formula & symmetry & case & functional & ionisation energy [eV] \\
\hline
NdBr3 & #63 & sheet, 2-layer & HSE06+D3(BJ) & 7.6 \\
ordered InSe0.5S0.5(110) & #31 & 7.6-Å-thick slab & HSE12 & 6.2 \\
AlCl3 & - & substitutional Sn impurity at the Al site in a sheet, site fraction 1/8 & HSE06 & 6.3 \\
Cd2HgSeTe2(010) & #36 & 11.7-Å-thick slab & HSE06 & 5.8 \\
Pd2GeO6 & - & sheet & PBEsol & 7.8 \\
β-AgAlO2(100) & - & 10.7-Å-thick slab & r2SCAN & 5.5 \\
MgPbSSe(11-20) & #187 & 4.0-Å-thick slab & SCAN & 5.6 \\
Ca3FeN3(001) & #63 & 9.9-Å-thick slab & MS1 & 3.0 \\
CdHg2Zn2Se5(100) & #119 & 4.2-Å-thick slab & r2SCAN+D4 & 5.6 \\
ordered Rb0.5Li0.5Br(100) & #71 & 8.5-Å-thick slab & HISS & 7.3 \\
ordered Sc0.5In0.5N(11-20) & #156 & 3.6-Å-thick slab & r2SCAN & 4.6 \\
ZrSnS4 & - & sheet & LDA & 6.8 \\
GaB2P3 & Imm2 & (100) surface, 6.7 Å film & HISS & 6.3 \\
LaCoC2(110) & #38 & 11.8-Å-thick slab & PBEsol & 3.1 \\
Th2S2SeH2 & - & substitutional As impurity at the Se site in a sheet, site fraction 1/4 & rMS-RPBEl & 6.8 \\
NaLiZnTe2 & P3m1 & (11-20) surface, 6.6 Å film & LDA & 5.3 \\